- Ga1 In1 Se1 Te1 (P3m1, #156), Ge at the Ga position (Ge(Ga)) (next to 1 In and 3 Te), 1 in 8: revPBE+D3 (remark: doubtful: the moment doesn't fit the electron count, so bands are partly filled on this k-mesh) total spin magnetic moment of the cell 0.556 Bohr magnetons, largest local magnetic moment (spin contribution) 0.093 Bohr magnetons